With DFT-LDA, we obtain for a substitutional phosphorus impurity at the selenium site in tetragonal SnAlAgSe4 (I-4) (substituted fraction x = 1/20) a net spin moment of the cell of 1 μB and a largest spin moment on one atom of 0.710 μB.